Computed values

According to SevenNet-l3i5 (machine-learned potential), fluorine at the oxygen position in rhombohedral cadmium metastannate (1 in 24) has a substitution energy of -0.78 eV. At the PBEsol level, calcium at the strontium position in SrIn2SnO6 [R3, no. 146] (1 in 4) shows a substitution energy of -0.32 eV. At the PBEsol level, cadmium at the potassium position in potassium niobium oxide [Amm2, no. 38] (1 in 6) shows a substitution energy of 3.24 eV. At the LDA level, arsenic at the tin position in UAu2Sn [R-3m, no. 166] (1 in 8) (remark: doubtful: it includes the strain energy of another functional's geometry) shows a substitution energy of 0.55 eV. According to r2SCAN, Rh substituting for Si (site 5 of 5) in SiC [P3m1] (1 in 20) has a substitution energy of 4.23 eV. At the r2SCAN level, Mn substituting for Ni in Ti2Ni2Zn3 [R-3m] (1 in 8) shows a substitution energy of 1.57 eV. According to r2SCAN, niobium at the tin position (site 1 of 3) in HfSn3O8 [Cm, no. 8] (1 in 9) (remark: doubtful: a missing or small moment may come from starting with too little spin, or none) has a substitution energy of -2.01 eV. At the vdW-DF2 level, tungsten at the iridium position in Cu3Au-type TiIr3 (1 in 24) (remark: doubtful: it includes the strain energy of another functional's geometry) shows a substitution energy of 0.73 eV. At the r2SCAN-L level, S substituting for Te (site 1 of 2) in SrSn2Te3 [C2/m] (1 in 15) (remark: doubtful: it includes the strain energy of another functional's geometry) shows a substitution energy of -0.57 eV. At the HSE06 level, magnesium at the tungsten position in WRh3 [P63/mmc, no. 194] (1 in 6) shows a substitution energy of -0.43 eV. According to HSE06, potassium at the titanium position in columbite titania (1 in 8) has a substitution energy of 11.92 eV. At the PBEsol level, Pb substituting for Co in Co3Si [P63/mmc] (1 in 18) shows a substitution energy of 3.78 eV. At the PBEsol level, lithium at the copper position in UCuAs2 [P4/nmm, no. 129] (1 in 8) shows a substitution energy of -0.59 eV. At the PBEsol level, bromine at the sulfur position in a sheet of YSI (1 in 12) shows a substitution energy of 1.26 eV. At the PBEsol level, platinum at the gold position (site 4 of 4) in CaAu4Al8Si [P4mm, no. 99] (1 in 8) shows a substitution energy of -0.99 eV. At the PET-OMAD-S (machine-learned potential) level, bromine at the sulfur position (next to 3 Mg and 3 Pb) in Mg2Pb3S3Se2 [C2/m, no. 12] (1 in 9) shows a substitution energy of 0.02 eV.